DFT results

Q: What does r2SCAN give for Ba₂LaRuO₆ (P1)?
A: The net magnetic moment μ is 0.00 Bohr magnetons per atom.

Q: What does r2SCAN give for SrNi₅GeP₂ (Cmcm)?
A: The net magnetic moment μ is 0.00 Bohr magnetons per atom.

Task: estimate the r2SCAN result for Sc₃Cu₂Hg₄ (P6̄).
Answer: net magnetic moment μ 0.00 Bohr magnetons per atom

Q: What does r2SCAN+U give for Cs₃FeO(PO₄) (Cc)?
A: The net magnetic moment μ is 0.00 Bohr magnetons per atom.

Task: estimate the r2SCAN result for Cr₆NiPt (Pm3̄).
Answer: net magnetic moment μ 0.00 Bohr magnetons per atom

Task: estimate the r2SCAN result for VCo₂Zn (Fm3̄m).
Answer: net magnetic moment μ 0.00 Bohr magnetons per atom

Q: What does r2SCAN give for Na₂FeO₃ (Cmc2₁)?
A: The net magnetic moment μ is 0.00 Bohr magnetons per atom.

Task: estimate the HSE06 result for CoMnF₄ (Cmmm).
Answer: net magnetic moment μ 0.00 Bohr magnetons per atom

Q: What does r2SCAN+rVV10 give for C₂H₉N₅Cl₂ (P2₁/c)?
A: The net magnetic moment μ is 0.00 Bohr magnetons per atom.

Q: What does PBE give for K₂NiF₆ (Fm3̄m)?
A: The net magnetic moment μ is 0.00 Bohr magnetons per atom.

Q: What does r2SCAN give for K2CaBeF6 (Fm-3m)?
A: The net magnetic moment μ is 0.00 Bohr magnetons per atom.

Q: What does PBE give for CoPt₂Zn (I4/mmm)?
A: The net magnetic moment μ is 0.55 Bohr magnetons per atom.

Q: What does r2SCAN give for NH4Cu2F5 (Cc)?
A: The net magnetic moment μ is 0.00 Bohr magnetons per atom.

Task: estimate the r2SCAN+U result for MnVF₄ (P2).
Answer: net magnetic moment μ 0.00 Bohr magnetons per atom

Q: What does r2SCAN give for TiVGaN (P-3m1)?
A: The net magnetic moment μ is 0.00 Bohr magnetons per atom.

Q: What does r2SCAN give for Na₁₀Hg₂O₇ (Fmm2)?
A: The net magnetic moment μ is 0.00 Bohr magnetons per atom.